1T-Ta2CS2 (space group P-3m1, #164), nanosheet, 3-layer stack by rVV10 => cleavage energy Ecl 0.49 J/m2